## lithium calcium gallium arsenide (LiCaGaAs<sub>2</sub>) (P3m1)
DFT-HSE06 results
computed band-gap energy: 0.20 eV

## Ag2LiCl2Br (P3m1)
DFT-PBE results
computed band-gap energy: 1.73 eV

## platinum palladium telluride (PtPdTe<sub>4</sub>) (P2<sub>1</sub>/c), (010) surface plane, slab thickness = 9.9 Å
HSE03 results
computed band-gap energy: 0.00 eV

## Co3Pd2 (C2/m)
DFT-PBEsol results
computed band-gap energy: 0.00 eV